{"formula": "orthorhombic SrSnO3", "sg": "Pnma", "case": "Sr on Sn's site", "xc": "r²SCAN with HSE06 band edges", "remark": "further charges may be stable", "zero-phonon energy for electron capture at a centre of charge -1 [eV]": 1.98, "Franck–Condon shift for electron capture at charge -1 [eV]": 1.36, "mean phonon energy Eph for capture of an electron by the -1 charge state [meV]": 52, "lower bound on the Huang–Rhys factor S for electron capture in charge state -1": 26.3, "classical NMP barrier (e⁻ capture, initial charge state -1) [eV]": 0.07}
{"formula": "monoclinic Ag1 O8 Rh1 S2(101) slab", "sg": "C2/m", "case": "terminated by O over 3 O, from the bulk band edges", "xc": "r2SCAN", "ionization potential (IP) [eV]": 7.14}
{"formula": "monoclinic Bi1 Sb3 Te6", "sg": "Cm", "case": "interstitial Te", "xc": "DD-RSH-CAM", "trap level Et − Ev (4+/2+) [eV]": 0.02, "trap depth Ec − Et (4+/2+) [eV]": 0.35}
{"formula": "orthorhombic sodium cadmium chloride Na2CdCl4(010) slab", "sg": "Pbam", "case": "terminated by Cl over Na, from the bulk band edges", "xc": "HSE06", "ionization potential (IP) [eV]": 7.69}
{"formula": "Cd2ZnSe2S", "sg": "Cmc21", "case": "Li on Cd's site, in the growth that favours it most", "xc": "r²SCAN+rVV10 with HSE06 band edges", "remark": "further charges may be stable", "E_f(q = 0, EF = E_VBM) [eV]": 1.03, "E_f(q = -1, EF = E_VBM) [eV]": 1.19}
{"formula": "monoclinic B5 Nd1 Ni1 O10(010) slab", "sg": "P2_1/c", "case": "terminated by a half layer of O over 2 B (out of NiB2O2), O, BO (out of BO2), O (out of BO2), NiO2 (out of NiB2O2), O, a half layer of O, NdB2, O, O, O, O, NdB2, 2 O, O, NiB2O2, O, BO2 and BO2", "xc": "r²SCAN+U", "surface relaxation Δz of the outer O atoms (relative to the slab center, outward positive) [Å]": -0.14}
{"formula": "orthorhombic Fe1 O4 Sb1(131) slab", "sg": "Cmmm", "case": "terminated by O over O and FeSb, from the bulk band edges", "xc": "HSE06", "electron affinity χ [eV]": 4.54}
{"formula": "stumpflite (PtSb)", "case": "neutral Pt vacancy, Pt-rich", "xc": "r2SCAN", "defect formation energy [eV]": 0.67}